crystal	symmetry	case	method	remark	surface energy [J/m2]
RhSrSi2 (013) surface	P21/m	-	DFT (r2SCAN)	-	1.0
Rb2B2Se7 (10-1) surface	C2/c	-	DFT (r2SCAN)	-	0.1
CrCa16Si7O32 (101) surface	P1	-	DFT (r2SCAN)	-	1.0
Ge5Te6 (0001) surface	R-3m	-	r²SCAN+D4	-	0.1
NiTa2S4 (0001) surface	P-3m1	-	r²SCAN+rVV10	-	0.2
C15 Ni2Hf (331) surface	Fd-3m	NSP calculation	DFT (PBEsol)	-	2.4
Ba2Sr(AsO4)2	R-3m	(10-11) surface	DFT (r2SCAN)	-	0.6
Sr4Zr3TiO12	P-1	(010) surface	DFT (r2SCAN)	-	1.3
Zr6Sb2N (11-2) surface	C2/m	-	DFT (r2SCAN)	-	1.6
K4TeO5	P42/mnm	(111) surface	DFT (r2SCAN)	-	0.4
InCuTi2 (110) surface	P4/mmm	-	r²SCAN+rVV10	-	1.7
TiCa16Ge15O48 (110) surface	P-1	-	DFT (r2SCAN)	-	1.4
SnZrY (001) surface	P4/nmm	-	r²SCAN+rVV10	-	0.9
Rh3Ti2Mg (001) surface	P4/mmm	another cut of the same face	DFT (r2SCAN)	-	1.7
NiAs-type CrSb (10-12) surface	P63/mmc	-	DFT (r2SCAN)	-	1.0
Y6Mg5Sn	Cmmm	(001) surface	DFT (r2SCAN)	-	1.1
Cd2SiO4 (11-20) surface	R-3	-	DFT (r2SCAN)	-	0.8
spinel In2HgS4 (311) surface	-	-	DFT (r2SCAN)	-	0.5
Au3Sm3Sb4 (110) surface	I-43d	-	DFT (r2SCAN)	-	1.0
Cu2Mg(PO4)2	P1	(001) surface	r²SCAN+U+rVV10	-	0.7
Cs3HTe2 (100) surface	P21/c	-	r²SCAN+rVV10	-	0.2
ZrPdGa2	Cmcm	(130) surface	DFT (r2SCAN)	-	1.5
LaPd2Al2	P4/nmm	(100) surface	r²SCAN+rVV10	-	1.4
Ga2InIr3 (110) surface	P4/mmm	-	DFT (r2SCAN)	-	1.6
Ti7Mg16PbO32 (11-1) surface	C2	-	DFT (r2SCAN)	may be polar	1.6
AgAsSe3F6	C2/m	(131) surface	r²SCAN+rVV10	-	0.3
Ta4W5	I4/mmm	(310) surface	DFT (r2SCAN)	-	3.5
AuGe32Si31 (211) surface	P-43m	-	DFT (r2SCAN)	-	1.3
SnCdGeAsP (011) surface	P1	-	DFT (r2SCAN)	-	0.5
inverse spinel Mg2TiO4	Imma	(001) surface	DFT (r2SCAN)	-	1.1
Pt2ScB (11-21) surface	P6222	-	DFT (r2SCAN)	-	1.9
AlZn2AsS2 (01-13) surface	P3m1	-	DFT (r2SCAN)	-	0.7